Simulation summary

[LAK on r2SCAN geometries] amorphous InGaZnO4 of low density (5.24 g/cm³), O atom (bonded to 2 Ga and 1 Zn; 3.72 Å from the defect) at interstitial H (charge +1; as a hydroxyl; nearest metals In at 2.6 Å, Zn at 2.7 Å, Zn at 2.7 Å, Zn at 2.7 Å and Ga at 3.3 Å) (remark: such values missed their lab check; a learned potential made the glass): oxygen-17 quadrupolar coupling C_Q = 4.95 MHz